{"compound": "film of P-3m1 MgO2H2(0001) on R-3c Al2O3(0001)", "method": "r2SCAN+rVV10", "work of separation [J/m²]": 1.23, "shortest distance across [Å]": 1.68, "interface dipole [eV]": -3.93}